Calculated properties

trigonal ordered CdS0.5Te0.5 in P3m1, (11-20) surface plane, t_film = 8.7 Å | DFT (PBEsol) | mean distance to the nearest neighbour 2.548 Å | distance between the film's outermost nuclei 7.502 Å | shortest distance between two atoms 2.447 Å
beta-Ga2O3, (100) surface plane, t_film = 5.9 Å | DFT-LDA | mean distance to the nearest neighbour 1.850 Å | distance between the film's outermost nuclei 4.051 Å | shortest distance between two atoms 1.836 Å
L12 MgAg3, (111) surface plane, t_film = 7.1 Å | r2SCAN meta-GGA | mean distance to the nearest neighbour 2.906 Å | distance between the film's outermost nuclei 4.964 Å | shortest distance between two atoms 2.899 Å
cubic MnS in Fm-3m, (110) surface plane, t_film = 10.1 Å | DFT-LDA | mean distance to the nearest neighbour 2.299 Å | distance between the film's outermost nuclei 8.430 Å | shortest distance between two atoms 2.209 Å
Au4Cu in C2/m, (001) surface, 5.8 Å film | DFT (PBE) | mean distance to the nearest neighbour 2.663 Å | distance between the film's outermost nuclei 3.599 Å | shortest distance between two atoms 2.660 Å
rutile TiO2 in P42/mnm, (101) surface plane, t_film = 5.0 Å | DFT (PBE) | mean distance to the nearest neighbour 1.803 Å | distance between the film's outermost nuclei 3.986 Å | shortest distance between two atoms 1.794 Å
Ga3PAsSb in Cm, (010) surface, 6.1 Å film | DFT (PBEsol) | mean distance to the nearest neighbour 2.414 Å | distance between the film's outermost nuclei 4.779 Å | shortest distance between two atoms 2.322 Å
monoclinic W3S4Se2 in Cm, 2D slab, 2L | rev-vdW-DF2 | mean distance to the nearest neighbour 2.443 Å | height between the outermost atoms 9.688 Å | mean spacing of the layers 6.365 Å
rhombohedral Ag in R-3m, (11-20) surface plane, t_film = 7.1 Å | r2SCAN meta-GGA | mean distance to the nearest neighbour 2.817 Å | distance between the film's outermost nuclei 5.649 Å | shortest distance between two atoms 2.810 Å
cubic Sn in Fm-3m, (111) surface plane, t_film = 8.2 Å | DFT (PBEsol) | mean distance to the nearest neighbour 3.156 Å | distance between the film's outermost nuclei 4.994 Å | shortest distance between two atoms 3.156 Å
HfZr2N3 in Immm, (001) surface, 4.8 Å film | DFT (PBEsol) | mean distance to the nearest neighbour 2.198 Å | distance between the film's outermost nuclei 3.036 Å | shortest distance between two atoms 2.189 Å
monoclinic WMoSTe3 in Cm, 2D slab, 2L | PBE+D3(BJ) | mean distance to the nearest neighbour 2.564 Å | height between the outermost atoms 10.55 Å | mean spacing of the layers 6.777 Å